Simulation summary

Q: What does PBEsol on rescaled r²SCAN geometries give for H interstitial migration in Pd2Si in P-62m (remark: not checked against measurements)?
A: The diffusion barrier in the (001) plane without zero-point correction is 0.20 eV and the E_m in the (001) plane (incl. r2SCAN ZPE) is 0.12 eV.

Task: estimate the DFT (r2SCAN) result for a substitutional P impurity at the O site (P_O) in ZrO2 in P42/nmc.
Answer: Q_Bader(P), q = +7 3.78 e, Q_Bader(P), q = +1 -0.19 e and Q_Bader(P), q = -1 -1.35 e

Task: estimate the scalar-relativistic LDA result for a neutral Mg atom interacting with a neutral Pb atom in vacuum (lowest-energy electronic solution found, vs. two non-interacting atoms) (remark: not checked against measurements).
Answer: two-body interaction energy at 0.25 Å separation 9291.8 eV, two-body interaction energy at 0.3 Å separation 5973.8 eV, two-body interaction energy at 0.35 Å separation 4035.0 eV, two-body interaction energy at 0.4 Å separation 2824.9 eV, two-body interaction energy at 0.45 Å separation 2021.7 eV and two-body interaction energy at 0.5 Å separation 1471.8 eV

Q: What does rev-vdW-DF2//r²SCAN+rVV10 give for the reaction AsH3 → AsH2* + H* (with the H going to the surface's O) on amorphous Al2O3 with 7.2 OH per nm² (1.11 nm² cell) (remark: r2SCAN+rVV10 missed its lab check on barriers; a lower path may exist; one patch of a glass that a learned potential made; the slab has a lower form)?
A: The E_a from the adsorbed state is 1.25 eV and the transition-state energy referenced to the reactants at infinite separation is 0.91 eV.

Task: estimate the r²SCAN+rVV10 result for the etch step (*Ge)SiH2F + H(g) → *Ge• + SiH3F(g) (H• breaking the last Si-Ge back bond, from the Si side) on H-terminated Ge(111) (one H per surface Ge atom) (computational cell spanning 1.25 nm² in the surface plane) (remark: its k-points omit Γ, so the gap may be too wide).
Answer: HOMO level of the slab before the etch step (E_vac = 0) -4.78 eV, slab conduction band minimum (CBM) including surface states, relative to vacuum, before reaction -3.30 eV, top of the slab's occupied states relative to vacuum at the end of the step, with any evolved gas removed -4.71 eV and slab LUMO energy vs. vacuum after reaction, with any gas-phase product removed -4.11 eV

Task: estimate the hybrid DFT (HSE06) result for an interstitial O2 molecule in a-GaZnO with Ga:Zn = 1:5 (for E_F at the CB minimum and a reservoir of O2 gas, at the edge of a void where it settles at charge 0 as triplet O2, one O having zero metal coordination and its partner attached to Zn at 2.46 Å) (remark: a learned potential made the glass; not checked against measurements, and a related check on crystals missed; without dispersion; one site in one model; includes a lasting rearrangement of the glass).
Answer: E^f (q = -1) -0.26 eV and E^f (q = -2) -0.69 eV

Q: What does PBE0-D3(BJ) give for the gas-phase reaction CoCl2(NCMe) → CoCl2 + MeCN (NCMe: acetonitrile)?
A: The Co-N bond length to the leaving ligand in the reactant is 2.008 angstrom, the sum of Wiberg-Mayer bond orders to the leaving ligand is 0.28, the relaxed force constant of the dissociating bond is 108 N/m, the net Bader charge on the leaving group in the reactant is 0.08 e and the electronic bond dissociation energy without fragment relaxation is 111 kJ mol⁻¹.

Task: estimate the RPBE on rescaled rev-vdW-DF2 geometries result for outward diffusion of O at the ferromagnetic Co(0001) surface (2.1 at./nm² of O, subsurface-to-surface migration between the most stable sites, starting depth up to 2.15 Å).
Answer: overall activation energy (no ZPE) 0.00 eV

Q: What does B2GP-PLYP-D3(BJ)//ωB97X-D3(BJ) give for the removal of one fluorine atom from an isolated RuFCl3 molecule to leave RuCl3 (remark: not checked against measurements; a ground state's spin is unsure)?
A: The ΔE_diss(0 K) is 3.29 eV.

Task: estimate the rev-vdW-DF2 result for MoOBr3 in P21/c (remark: not checked against measurements; open d shells are described poorly without a U).
Answer: harmonic-phonon ΔH_f at 298 K relative to Mo(s), O2(g) at 1 bar and Br2(g) at 1 bar -1.139 eV/atom

Q: What does transition-state theory on HSE06-D3(BJ)//r²SCAN+rVV10 give for the reaction [C4H9O3P]H* + MoOCl4 → [C4H9O3P]MoOCl3* + HCl at a full inhibitor layer of butylphosphonic acid (bound by BuPO3H2 + OH* → PC4H10O3* + H2O; 3.4 per nm²) on amorphous SiO2 with 4.1 OH per nm² (1.45 nm² cell, gas at 10 Pa) (remark: not checked against measurements; a chelated product may be lower; an unconfirmed saddle; one patch of a glass that a learned potential made; the slab has a lower form; with estimated vibrations)?
A: The log10 of the net rate per site in s⁻¹ at 250 °C, ignoring competing reactions is -2.1, the log10 of the net rate per site in s⁻¹ at 400 °C, ignoring competing reactions is -1.7 and the log10 of the net rate per site in s⁻¹ at 550 °C, ignoring competing reactions is -1.4.

Task: estimate the DFT (r2SCAN) result for an O atom (bonded to 3 In; 3.53 Å from the defect) at interstitial H (charge +1; as a hydroxyl; nearest metals Ga at 2.4 Å, Zn at 2.6 Å, In at 2.7 Å, Ga at 2.8 Å and In at 2.9 Å) in amorphous 2:2:1 indium-gallium-zinc oxide (remark: not checked against measurements; a learned potential made the glass; without the cell's charged background, about 0.2 eV higher per unit of positive charge; with the core hole its sign may differ).
Answer: initial-state chemical shift of the O 1s binding energy from its mean in the defect-free film -0.17 eV and ΔE_B(O 1s, initial state) with respect to the same site in the defect-free cell -0.06 eV

Q: What does r²SCAN-D4/SMD//B3LYP-D4 give for hydrolytic Si–O bond scission by H3O⁺ in aqueous acid for silicon oxynitride modeled as the Si(NH2)3-OSiH3 cluster (3 additional explicit H₂O, etchant at 1 mol L⁻¹, alternative pathway (associative) rather than the lowest found) (remark: this method missed its lab check)?
A: The largest free energy barrier at 25 °C measured from the reactants or any preceding minimum is 96.2 kJ mol⁻¹.

Task: estimate the a collision-limit estimate on PBE0-D3(BJ) result for the gas-phase reaction Co(CO)2(NO)(SMe2) → Co(CO)2(NO) + Me2S (remark: not checked against measurements).
Answer: log10 of the upper-bound first-order rate constant (s⁻¹) in the high-pressure limit at 200 °C 6.1, log10 of the upper-bound first-order rate constant (s⁻¹) in the high-pressure limit at 300 °C 8.3 and log10 of the upper-bound first-order rate constant (s⁻¹) in the high-pressure limit at 400 °C 9.9

Task: estimate the HISS result for V_O near the orthorhombic Hf0.5Zr0.5O2(100)/amorphous SiO2 interface (d = 0.7 Å from interface 1, in the o-Hf0.5Zr0.5O2 region) (remark: one site in one model; shallow levels aren't counted).
Answer: favoured charge state with the Fermi level at the valence band edge of orthorhombic Hf0.5Zr0.5O2 2 e and stable charge state with the Fermi level at the CBM of orthorhombic Hf0.5Zr0.5O2 0.00 e

Task: estimate the hybrid DFT (HSE06) result for a Ni interstitial defect (Ni_i) in wurtzite GaN in P63mc (overall spin moment 2 μB when the defect charge is +2, 1 μB when it is +1) (remark: such values missed their lab check).
Answer: relaxation energy in charge state +2, from the equilibrium geometry of charge state +1 0.99 eV, Huang–Rhys factor on the q = +2 potential energy surface, starting from the q = +1 structure 41, effective vibrational quantum ħΩ at charge +2 along the generalized coordinate Q between charge states +2 and +1 22 meV, relaxation energy in charge state +1, from the equilibrium geometry of charge state +2 0.87 eV, Huang–Rhys factor on the q = +1 potential energy surface, starting from the q = +2 structure 41 and effective vibrational quantum ħΩ at charge +1 along the generalized coordinate Q between charge states +2 and +1 18 meV

Task: estimate the PBE0-D4//rev-vdW-DF2 result for solid Ru(C6H5O)(C5H5) (C6H5O has SMILES [O-]C=C1C=CC=C1) (molecular crystal, space group P212121, 4 formula units per primitive cell, hypothetical packing copied from the Fe analogue) (remark: the same calculation in rev-vdW-DF2 missed its lab check on differences between like compounds).
Answer: E_sub (no ZPE or thermal corrections) 92.1 kJ mol⁻¹, solid-to-gas enthalpy change at 298 K 85.7 kJ mol⁻¹ and change in D4 dispersion energy on sublimation (static, gas minus crystal) 90.0 kJ mol⁻¹

Task: estimate the harmonic transition-state theory on optB88-vdW//rev-vdW-DF2 result for the reaction Ti(CH3)* → Ti* + CH3* on Al-terminated γ-TiAl(110) (remark: the same calculation in rev-vdW-DF2 missed its lab check on barriers).
Answer: decadic logarithm of the forward rate coefficient in s⁻¹ at 200 °C 3.3, decadic logarithm of the forward rate coefficient in s⁻¹ at 300 °C 5.1, decadic logarithm of the forward rate coefficient in s⁻¹ at 400 °C 6.4 and log10 of the site-normalized backward rate constant in s⁻¹ at unit coverages, 300 °C 9.8

Task: estimate the DFT (r2SCAN) result for wz-AlN with a cation-site Er concentration of 4.17% (relaxed lattice parameters and positions (zero stress), one Al46Er2N48 SQS, no configurational averaging).
Answer: ε_11^S (static, ⊥ c) 8.07 and low-frequency dielectric constant for E ∥ c, clamped cell 9.58

Q: What does r²SCAN ΔSCF give for an O atom (neighbours Zn at 1.98 Å (which has 4 O), Zn at 2.11 Å (3 O), In at 2.13 Å (6 O), In at 2.16 Å (5 O); 2.82 Å from the defect) at an O vacancy (charge 0; the missing O was bonded to 2 In and 1 Zn; nearest metals Zn at 1.7 Å, In at 1.8 Å, In at 2.3 Å, Ga at 3.2 Å and Ga at 3.2 Å) in amorphous InGaZnO4 (cooled at 270 K/ps) (remark: not checked against measurements; a learned potential made the glass)?
A: The O 1s chemical shift in binding energy, referenced to the average of all O sites in the defect-free film is -0.56 eV.

Q: What does HISS give for a H–Au defect pair (H_i–Au_Si) in diamond cubic Si in Fd-3m (overall spin moment 1 μB when the defect charge is -1, 0 μB when it is -2)?
A: The mass-weighted displacement ΔQ between charge states -1 and -2 is 2.41 amu^½ Å and the largest single-atom relaxation between charge states -1 and -2 is 0.36 angstrom.

Task: estimate the transition-state theory on HSE06-D3(BJ)//r²SCAN+rVV10 result for the reaction MeSO3H → O3SMe* + H* (by O-H scission, opening one of the surface's Si-N bonds; MeSO3H = methanesulfonic acid) on non-crystalline Si3N4 with 4.3 surface NH2 and 4.3 surface NH per square nanometer (1.16 nm² slab cell, gas phase at 10 Pa) (remark: r2SCAN+rVV10 missed its lab check on sticking probabilities; a higher saddle may lie on the way; its edge-sharing tetrahedra may be unusually reactive; one patch of a glass that a learned potential made; the slab has a lower form; with estimated vibrations).
Answer: log10[k(250 °C)/s⁻¹] for the adsorbed precursor state reacting 11.8

Task: estimate the detailed balance with unit sticking on r²SCAN+rVV10//rev-vdW-DF2 result for Hdmpd adsorbed on Ru(0001) (Hdmpd: 2,4-dimethyl-1,3-pentadiene) (remark: the same calculation in rev-vdW-DF2 missed its lab check on binding energies).
Answer: log10(k_d/s⁻¹) for desorption at 200 °C -13.0, log10(k_d/s⁻¹) for desorption at 300 °C -7.3 and log10(k_d/s⁻¹) for desorption at 400 °C -3.4

Q: What does ωB97X-D3(BJ) give for the gas-phase reaction Hf(CH3O)3Cp + Si(OH)(NH2)3 → Hf(OSi(NH2)3)(CH3O)2Cp + CH3OH (second reactant: a molecular model of a silanol on nitride; surface modeled: silicon nitride)?
A: The Hf–O bond distance (reacting bond, first reactant) is 1.94 angstrom, the Mayer bond order (MBO) of the reactive Hf–O bond in the first reactant is 1.02, the atomic charge of Hf in the first reactant from Hirshfeld population analysis is 0.73 e, the second reactant's reacting H–O bond length is 0.96 angstrom and the H–O Mayer bond order in the second reactant (reacting bond) is 0.94.